Calculated properties

When the aqueous cleavage of the Si-H bond of Si(GeH3)(OH)2-H (a cluster model of SiGe) by F⁻ (3 further explicit waters, etchant at 1 mol/L, associative path) is calculated with ωB97M-V/C-PCM//B3LYP-D4 (remark: this method missed its lab check), the Gibbs energy of the reactant complex relative to the separated reactants (25 °C) is 11.3 kJ/mol, the Gibbs energy of the first transition state relative to the separated reactants (Si-F forms, 25 °C) is 29.4 kJ/mol, the Gibbs energy of the first intermediate relative to the separated reactants (adduct, 25 °C) is 14.8 kJ/mol, the Gibbs energy of the second transition state relative to the separated reactants (Si-H breaks, 25 °C) is 58.5 kJ/mol, the Gibbs energy of the second intermediate relative to the separated reactants (with the bond broken and a new group on the center, 25 °C) is 48.2 kJ/mol and the Gibbs energy of the third transition state relative to the separated reactants (H transfer, 25 °C) is 57.4 kJ/mol.

We ran PBE0-D3(BJ)/SMD//B3LYP-D4 on the cleavage of the SiF-Si bond beneath the dimer of the H-capped Si9 cage model of Si(100) by OH⁻ in water (explicit solvation by 3 further H2O, 1 mol dm⁻³ etchant, by an associative mechanism) (remark: this method missed its lab check) and found that its Gibbs energy of the reactant complex relative to the separated reactants (25 °C) is 35.1 kJ/mol, its Gibbs energy of the first transition state relative to the separated reactants (Si-O forms and H transfer, 25 °C) is 42.4 kJ/mol, its Gibbs energy of the first intermediate relative to the separated reactants (adduct, 25 °C) is -17.9 kJ/mol, its Gibbs energy of the second transition state relative to the separated reactants (Si-Si breaks, 25 °C) is 6.7 kJ/mol, its Gibbs energy of the second intermediate relative to the separated reactants (with the bond broken and a new group on the center, 25 °C) is -3.9 kJ/mol and its Gibbs energy of the third transition state relative to the separated reactants (H transfer, 25 °C) is 1.3 kJ/mol.

When the aqueous cleavage of the Si-O bond of Si(OH)-O at a corner of the cube Si8O12, whose other corners bear H (a cluster model of SiO2) by F⁻ (explicit solvation by 3 further H2O, 1 mol dm⁻³ etchant, by an associative mechanism) is calculated with ωB97M-V/SMD//B3LYP-D4 (remark: this method missed its lab check), the Gibbs energy of the reactant complex relative to the separated reactants (25 °C) is -10.6 kJ/mol, the Gibbs energy of the first transition state relative to the separated reactants (Si-F forms, 25 °C) is 111.5 kJ/mol, the Gibbs energy of the intermediate relative to the separated reactants (adduct, 25 °C) is -6.5 kJ/mol, the Gibbs energy of the second transition state relative to the separated reactants (Si-O breaks, 25 °C) is 61.2 kJ/mol and the Gibbs energy of the product complex relative to the separated reactants (25 °C) is 23.4 kJ/mol.

We ran DLPNO-CCSD(T)/CBS//B3LYP-D4 plus ωB97M-V/SMD solvation on Si-F bond cleavage in SiH(SiH₃)₂-F (cluster model of halogen-etched Si) by aqueous OH⁻ (explicit solvation by 3 further H2O, 1 mol dm⁻³ etchant, by an associative mechanism) (remark: this method missed its lab check) and found that its Gibbs energy of the reactant complex relative to the separated reactants (25 °C) is 41.6 kJ/mol, its Gibbs energy of the intermediate relative to the separated reactants (adduct, 25 °C) is -11.4 kJ/mol, its Gibbs energy of the second transition state relative to the separated reactants (Si-F breaks, 25 °C) is -3.6 kJ/mol and its Gibbs energy of the product complex relative to the separated reactants (25 °C) is -29.9 kJ/mol.

We ran ωB97M-V/C-PCM//B3LYP-D4 on the cleavage of the Si-N bond in SiF₃-NHSiH₃ (a Si3N4 model cluster) by aqueous F⁻ (no further explicit waters, etchant at 1 mol/L, associative path) (remark: this method missed its lab check; with so few waters the separated reactants lie too high, so the etchant seems too reactive) and found that its Gibbs energy of the reactant complex relative to the separated reactants (25 °C) is -23.6 kJ/mol, its Gibbs energy of the first transition state relative to the separated reactants (Si-F forms, 25 °C) is -10.0 kJ/mol, its Gibbs energy of the intermediate relative to the separated reactants (adduct, 25 °C) is -116.1 kJ/mol and its Gibbs energy of the product complex relative to the separated reactants (25 °C) is 99.9 kJ/mol.

We ran ωB97M-V/C-PCM//B3LYP-D4 on aqueous-phase Ge–Si bond scission in the SiGe cluster model GeH₂(SiH₃)-SiH₃ by HO₂⁻ without O–O cleavage in the anion (direct mechanism with no adduct intermediate, 3 additional explicit waters, etchant concentration 1 mol/L) (remark: this method missed its lab check) and found that its Gibbs energy of the reactant complex relative to the separated reactants (25 °C) is 29.9 kJ/mol, its Gibbs energy of the intermediate relative to the separated reactants (with the bond broken and a new group on the center, 25 °C) is 108.5 kJ/mol, its Gibbs energy of the second transition state relative to the separated reactants (H transfer, 25 °C) is 112.1 kJ/mol and its Gibbs energy of the product complex relative to the separated reactants (25 °C) is 26.2 kJ/mol.

We ran PBE0-D3(BJ)/SMD//B3LYP-D4 on Si-Ge bond breaking by HF₂⁻(aq) in SiGe modeled as a SiH(GeH₃)(OH)-GeH₃ cluster (explicit solvation by 3 further H2O, 1 mol dm⁻³ etchant, by an associative mechanism) (remark: this method missed its lab check) and found that its Gibbs energy of the reactant complex relative to the separated reactants (25 °C) is 14.4 kJ/mol, its Gibbs energy of the first transition state relative to the separated reactants (Si-F forms, 25 °C) is 52.5 kJ/mol, its Gibbs energy of the first intermediate relative to the separated reactants (adduct, 25 °C) is 40.4 kJ/mol, its Gibbs energy of the second transition state relative to the separated reactants (Si-Ge breaks, 25 °C) is 50.1 kJ/mol, its Gibbs energy of the second intermediate relative to the separated reactants (with the bond broken and a new group on the center, 25 °C) is 48.1 kJ/mol and its Gibbs energy of the third transition state relative to the separated reactants (Si-F forms, 25 °C) is 59.4 kJ/mol.

When the HF-induced Si-Si cleavage of the SiGe model cluster SiH(GeH₃)₂-SiH₃ in water (direct mechanism with no adduct intermediate, 3 additional explicit waters, etchant concentration 1 mol/L) is calculated with LC-ωPBE-D3(BJ)/SMD//B3LYP-D4 (remark: this method missed its lab check), the Gibbs energy of the reactant complex relative to the separated reactants (25 °C) is 28.4 kJ/mol, the Gibbs energy of the transition state relative to the separated reactants (Si-F forms, Si-Si breaks and 3 H transfers, 25 °C) is 132.6 kJ/mol and the Gibbs energy of the product complex relative to the separated reactants (25 °C) is -28.1 kJ/mol.